Computed values

1. KRbCdSnCl6 (R3): PET-OMAD-S (machine-learned potential) (remark: doubtful: the cell and its end members may not have kept one structure) E_mix (ref. Rb2CdSnCl6 and K2CdSnCl6, both R-3) 0.985 meV/atom